{"compound": "polar Pca2₁ phase of HfO2 with 6.25 cat.% Si", "system": "(111) thin film, in-plane biaxial strain 0%, one Hf30Si2O64 quasirandom supercell, homogeneous ferroelectric switching along the polar/spacer layer-exchange path", "method": "DFT-LDA", "remark": "not checked against measurements", "ΔE between final and initial polarization states, E_final − E_initial, with dopants kept on their original sites [meV per formula unit]": 0.0, "half of the polarisation reversal 2P_s along the c-axis [μC/cm2]": 45.5}
{"compound": "amorphous Ta2O5 with 4.7 OH per nm²", "system": "reaction [C6H6N]* + MoCl5 → Cl* + [C6H6N]MoCl4* at a full inhibitor layer of aniline (bound by aniline + OH* → C6H6N* + H2O; 3.9 per nm²), 1.27 nm² cell, gas at 10 Pa", "method": "transition-state theory on rev-vdW-DF2//r²SCAN+rVV10", "remark": "not checked against measurements; from a constrained structure, not a true saddle; in the adsorbed product the ligand only bridges to the surface; one patch of a glass that a learned potential made; the slab has a lower form; the top may be a constrained point on the way into the layer; with estimated vibrations", "log10(k_rev/s⁻¹) at 400 °C": 11.1}
{"compound": "reaction Ti(C6H6)* → Ti* + C6H6* on Si-terminated C54-TiSi2(111)", "method": "harmonic transition-state theory on RPBE//rev-vdW-DF2", "remark": "only an estimate, as no saddle converged", "decadic logarithm of the forward rate coefficient in s⁻¹ at 200 °C": 0.9, "decadic logarithm of the forward rate coefficient in s⁻¹ at 300 °C": 3.1, "decadic logarithm of the forward rate coefficient in s⁻¹ at 400 °C": 4.6, "base-10 logarithm of the per-site reverse rate constant in s⁻¹ at 300 °C and unit coverages": 11.7}
{"compound": "amorphous HfO2 with 6.7 OH per nm²", "system": "reaction O-H* + HfCp2Me2 → O-Hf(C5H5)Me2* + CpH (HfCp2Me2 = bis(cyclopentadienyl)dimethylhafnium) at a full inhibitor layer of aniline (bound by aniline + OH* → C6H6N* + H2O; 4.2 per nm²), less one molecule per cell,, 1.19 nm² cell, gas at 10 Pa", "method": "transition-state theory on rev-vdW-DF2//r²SCAN+rVV10", "remark": "not checked against measurements; a surface atom is drawn up, over an unknown barrier; an unconfirmed saddle; one patch of a glass that a learned potential made; with estimated vibrations", "log10 of the forward rate constant from the adsorbed state (s⁻¹) at 250 °C": -14.1}
{"compound": "α-cristobalite SiO2(101) surface with 4.9 single silanol groups per nm²", "system": "band of the C-C stretch of CH bonded to two C (mixed with the bend of CH bonded to two C; the 2nd highest in wavenumber of 4 such; one mode per cell) at the reacting site after the step O-H* + SiPh(OMe)3 → O-SiPh(OMe)2* + MeOH, cell area 1.6 nm²", "method": "GGA-PBEsol", "remark": "such values missed their lab check in r2SCAN+rVV10; the product may have lower forms", "ω_harm [cm⁻¹]": 1353}
{"compound": "amorphous In-Ga-Zn oxide (In:Ga:Zn = 1:3:2)", "system": "O atom (bonded to 1 In, 1 Ga and 1 Zn at 1.78 to 2.12 Å), defect-free, quenched sample 2", "method": "LAK on r²SCAN geometries", "remark": "such values missed their lab check; a learned potential made the glass", "NQCC C_Q for ¹⁷O [MHz]": 4.26}
{"compound": "2,2,6,6-tetramethyl-3,5-heptanedione (enol) adsorbed on amorphous Al2O3 with 7.2 OH per nm²", "system": "molecular adsorption, coverage 0.45 nm⁻²", "method": "rev-vdW-DF2//r²SCAN+rVV10", "remark": "not checked against measurements; one small patch, and a learned potential made the glass; the surface is metastable, as it has a lower form", "adsorption energy (negative if bound) [eV]": -1.28}
{"compound": "intermediate 2 of SiF3-N(SiH3)2 + H2O (Si–N scission, HF-assisted, aqueous, silicon nitride cluster model)", "system": "3 further explicit waters, etchant at 1 mol/L, associative path; at this point: adduct", "method": "B3LYP-D4/C-PCM", "r(Si–N_leaving) [Å]": 1.952}
{"compound": "amorphous In-Ga-Zn oxide (In:Ga:Zn = 1:3:6)", "system": "O atom (bonded to 4 Zn; 3.68 Å from the defect) at an O vacancy (charge 0; the missing O was bonded to 1 Ga and 3 Zn; nearest metals Ga at 1.6 Å, Zn at 1.6 Å, Zn at 1.9 Å, Zn at 2.5 Å and Zn at 3.3 Å)", "method": "r²SCAN", "remark": "not checked against measurements; a learned potential made the glass; with the core hole its sign may differ", "O 1s binding energy shift in the initial-state approximation, relative to the O mean in the pristine film [eV]": -0.14, "O 1s BE shift (initial state only, same atom, defective minus pristine) [eV]": 0.07}
{"compound": "reaction MoCp(NO)* → Mo(NO)* + (Cp)* on Mo(321)", "method": "harmonic transition-state theory on RPBE//rev-vdW-DF2", "remark": "a ligand is bound by another atom than usual; DFT didn't follow the whole path", "base-10 logarithm of the per-site reverse rate constant in s⁻¹ at 300 °C and unit coverages": 3.5}
{"compound": "gas-phase dissociative electron attachment e⁻ + Te(iPr)F → TeF⁻ + iPr", "method": "B2GP-PLYP-D3(BJ)//ωB97X-D3(BJ)", "remark": "not checked against measurements", "thermochemical threshold at 0 K [eV]": 0.07}
{"compound": "bilayer model 2 of a-SiO2 on top of a-InGaZnO4", "system": "O atom (bonded to 1 Ga at 1.89 Å, 2 Zn at 1.91 to 2.20 Å and 1 In at 2.09 Å; 2.9 Å into the amorphous InGaZnO4 from the interface) in a stack", "method": "HSE", "remark": "one small model of the interface", "IAO atomic charge of oxygen in the electronic ground state [e]": -0.99}
{"compound": "e + Au(C2H4) → C2H4+ + Au- + e (ion-pair production, gas phase)", "method": "PBE0-D3(BJ)//ωB97X-D3(BJ)", "remark": "not checked against measurements", "thermochemical threshold at 0 K [eV]": 8.72}
{"compound": "one gold atom on an unsupported 1T-phase SnS2 monolayer with one sulfur vacancy on the upper side", "system": "initial adsorption site, atom arriving from below", "method": "r²SCAN+rVV10", "M_tot [μB]": 1}
{"compound": "the transition state of the gas-phase reaction RuCp2 + SiCl(OSiH3)3 → RuCpCl + Si(OSiH3)3(cyclo[CHCHCHCHCH])", "system": "singlet path; second reactant: a molecular model of a chloride; surface modeled: silica", "method": "ωB97X-D3(BJ)", "length of the breaking Ru–C bond [Å]": 2.17, "Ru-C Mayer bond order (breaking bond)": 2.04, "length of the breaking Si–Cl bond [Å]": 2.84, "Si-Cl Mayer bond order (breaking bond)": 0.29, "Ru···Cl separation in the nascent bond [Å]": 3.14, "Mayer's bond order for the nascent ruthenium-chlorine bond": 0.18}
{"compound": "unsupported (001) nanosheet comprising 6 cationic layers of antipolar Pbca-ZrO2", "system": "indexed with a = 10.1 Å, b = 5.3 Å, c = 5.1 Å, clean slab biaxially strained by +3%", "method": "r²SCAN on r²SCAN+rVV10 geometries", "remark": "not checked against measurements", "surface energy σ (mean of both faces, relative to the equally strained crystal) [J/m²]": 1.62, "energy above the unstrained bulk P21/c phase [meV per cation]": 588.3, "excess energy of the equally strained parent bulk over the zero-strain bulk monoclinic polymorph (P21/c) [meV per cation]": 115.0, "absolute difference in E_vac between the top and bottom surfaces [eV]": 0.00}
{"compound": "the gas-phase dissociation AlMe(OH)⁻ → AlMe + OH⁻", "method": "ωB97M-V//ωB97X-D3(BJ)", "remark": "not checked against measurements", "0 K dissociation energy [eV]": 3.22}
{"compound": "Al(C2H5)3F(a) → Al(C2H5)2F(a) + C2H5(a), RhAl(110), Al/Rh termination", "method": "harmonic transition-state theory on r²SCAN+rVV10//rev-vdW-DF2", "remark": "the same calculation in rev-vdW-DF2 missed its lab check on barriers; a bond is so stretched that an adsorbate may be little more than its pieces", "decadic logarithm of the forward rate coefficient in s⁻¹ at 200 °C": 11.9, "decadic logarithm of the forward rate coefficient in s⁻¹ at 300 °C": 12.2, "decadic logarithm of the forward rate coefficient in s⁻¹ at 400 °C": 12.4}
{"compound": "amorphous InGaZnO4", "system": "O atom (bonded to 1 In, 1 Ga and 2 Zn at 1.82 to 2.20 Å), defect-free, quenched sample 7", "method": "LAK on r²SCAN geometries", "remark": "such values missed their lab check; a learned potential made the glass", "NQCC C_Q for ¹⁷O [MHz]": 3.02}
{"compound": "W(110) with 3.5×10¹⁴ Cl/cm² on its terrace", "system": "etch step *WCl3 + *Cl → WCl4(g) (the W is an adatom, and takes Cl from the terrace), 1.13 nm² surface cell", "method": "RPBE//r²SCAN+rVV10", "remark": "not checked against measurements; a higher saddle may lie on the way; a structure isn't fully relaxed", "reverse barrier from the adsorbed products [eV]": 0.17}
{"compound": "diamond-cubic germanium", "system": "substitutional N, total magnetic moment 0 μB for q = +1 and 1 μB for q = 0", "method": "DD-r²SCAN", "remark": "such barriers missed their lab check, and real ones can be far lower", "Marcus barrier for electron capture in charge state +1 [eV]": 1.81, "classical hole trapping barrier from configuration-coordinate potential energy curves, defect charge 0 before capture [eV]": 0.26, "Marcus-theory energy barrier to hole capture, initial charge 0 [eV]": 0.29}
{"compound": "Mo(N(CH3)2) adsorbed on Mo/Si-terminated tetragonal MoSi2(110)", "method": "r²SCAN+rVV10//rev-vdW-DF2", "remark": "the same calculation in rev-vdW-DF2 missed its lab check", "formation energy referenced to solid Mo and gas-phase CH4, NH3 and H2 [eV]": 2.64}
{"compound": "amorphous Si3N4 with 4.3 F and 4.3 NH per nm²", "system": "band of the bend of NH bonded to two Si (the lower in wavenumber of 2 such; one mode per cell), 1.2 nm² cell", "method": "GGA-PBEsol", "remark": "not checked against measurements; one small patch, and a learned potential made the glass", "IR intensity per cell with the field normal to the surface [km/mol]": 0.6}
{"compound": "reaction Ru(CH2CHCHCH2)(PhEt)* → Ru(CH2CHCHCH2)* + PhEt* on Ru(10-15)", "system": "PhEt: ethylbenzene", "method": "optB88-vdW//rev-vdW-DF2", "remark": "this method puts whole depositions too far uphill", "reaction energy with each species adsorbed separately [eV]": -1.52}